Computed values

| crystal | case | method | remark | result |
|---|---|---|---|---|
| P42/nmc-phase Hf0.5Zr0.5O2 whose cation sites are 12.5% La and whose O sites are 3.12% vacant, the vacancies compensating the dopant | zero stress, one Hf14Zr14La4O62 special quasirandom structure (SQS) | DFT (LDA) | the same calculation in r2SCAN+rVV10 missed its lab check; the tetragonal cell is distorted, and is tetragonal only on average | εr^S (static, mean) 32.9; ε_min^S (static, smallest principal value) 28.2; intermediate principal clamped static permittivity ε^S 32.0; highest principal static relative permittivity at constant strain 38.6 |
| monoclinic (P21/c) ZrO2 with Fe on 18.8% of the cation sites and compensating vacancies on 4.69% of the O sites | stress-free, one quasi-random Zr26Fe6O61 cell | r2SCAN+rVV10 | an electronic state is unsure | εr^S (static, mean) 19.9; ε_min^S (static, smallest principal value) 17.3; intermediate principal clamped static permittivity ε^S 21.0; highest principal static relative permittivity at constant strain 21.5 |
| polar Pca2₁ phase of HfO2 with 6.25 cat.% Ce | zero stress, one Hf30Ce2O64 special quasirandom structure (SQS) | r2SCAN+rVV10 | - | εr^S (static, mean) 22.1; εaa(0) at fixed strain, a being the long axis 19.7; static relative permittivity εr along the b axis at constant strain 23.8; static k value along the polar c axis at fixed strain 22.9 |
| polar orthorhombic (Pca21) HfO2 with Be on 3.12% of the cation sites and compensating vacancies on 1.56% of the O sites | stress-free, one quasi-random Hf31BeO63 cell | DFT-r2SCAN | - | εr^S (static, mean) 21.7; εaa(0) at fixed strain, a being the long axis 18.9; static relative permittivity εr along the b axis at constant strain 23.5; static k value along the polar c axis at fixed strain 22.6 |
| polar o-Hf0.5Zr0.5O2 with 6.25% of the cations replaced by Cr and 1.56% of the O sites left vacant as compensation | zero stress, one Hf15Zr15Cr2O63 special quasirandom structure (SQS) | DFT-HSE06 | - | εr^S (static, mean) 22.2; εaa(0) at fixed strain, a being the long axis 19.2; static relative permittivity εr along the b axis at constant strain 23.5; static k value along the polar c axis at fixed strain 23.9 |
| tetragonal polymorph of ZrO2 (P42/nmc) | epitaxial constraint: polar phase (111), biaxial strain +3%, orientation chosen by lowest energy for this phase | r2SCAN+rVV10 | this method missed its lab check; the tetragonal cell is distorted, and is tetragonal only on average; functionals disagree widely; the atoms moved further after the cell was relaxed, which leaves some stress | εr^S (static, mean) 34.4; clamped out-of-plane static dielectric constant, with the fourfold axis tilted about 55° from the normal 28.9; ε_min^S (static, smallest principal value) 18.6; intermediate principal clamped static permittivity ε^S 34.5; highest principal static relative permittivity at constant strain 50.2 |
| magnesium-doped Hf0.5Zr0.5O2, monoclinic P21/c polymorph, 3.12% cation-site substitution, 1.56% of O sites vacant as compensation | zero stress, one Zr16Hf15MgO63 special quasirandom structure (SQS) | r2SCAN+rVV10 | - | εr^S (static, mean) 18.2; ε_min^S (static, smallest principal value) 15.1; intermediate principal clamped static permittivity ε^S 19.0; highest principal static relative permittivity at constant strain 20.5 |
| ferroelectric orthorhombic (Pca2_1) Hf0.5Zr0.5O2 with 1.56% uncompensated oxygen vacancies (per O site) | (111) epitaxial film, +2% biaxial strain, alloy modeled by one Hf16Zr16O63 SQS | r2SCAN+rVV10 | not checked against measurements | εr^S (static, mean) 25.4; static relative permittivity εr along the film normal at constant strain 24.0; mean electronic dielectric constant 5.08; εaa(0) at fixed strain, a being the long axis 21.5; static relative permittivity εr along the b axis at constant strain 27.4; static k value along the polar c axis at fixed strain 27.2 |
| cadmium-doped ZrO2, monoclinic P21/c polymorph, 9.38% cation-site substitution, 4.69% of O sites vacant as compensation | zero stress, one Zr29Cd3O61 special quasirandom structure (SQS) | DFT-HSE06 | - | εr^S (static, mean) 19.9; ε_min^S (static, smallest principal value) 17.7; intermediate principal clamped static permittivity ε^S 20.3; highest principal static relative permittivity at constant strain 21.8 |
| polar o-HfO2 with 6.25% of the cations replaced by Mn and 3.12% of the O sites left vacant as compensation | zero stress, one Hf30Mn2O62 special quasirandom structure (SQS) | DFT (LDA) | - | εr^S (static, mean) 21.0; εaa(0) at fixed strain, a being the long axis 18.8; static relative permittivity εr along the b axis at constant strain 22.2; static k value along the polar c axis at fixed strain 22.1 |
| perovskite-type SrTiO3/BaTiO3 superlattice with (001) interfaces | 1 and 1 cation planes in turn, stress-free, space group Cm, pseudocubic axes a ≤ b, single domain at 0 K and fixed strain | DFT (LDA) | the same calculation in r2SCAN+rVV10 missed its lab check; functionals disagree over twofold along one direction; the cell is polar, so this may be a frozen ferroelectric's response; omits the quantum motion that keeps real SrTiO3 non-polar | average static dielectric constant 228; cross-plane static dielectric constant κ 281; static dielectric constant along a 201; static dielectric constant along b 201; static permittivity parallel to the c axis 281 |
| P21/c monoclinic HfO2 with cation-site La (3.12%) and anion-site F (1.56%) | zero stress, one Hf31LaO63F special quasirandom structure (SQS) | DFT-r2SCAN | - | εr^S (static, mean) 18.0; ε_min^S (static, smallest principal value) 14.8; intermediate principal clamped static permittivity ε^S 18.7; highest principal static relative permittivity at constant strain 20.3 |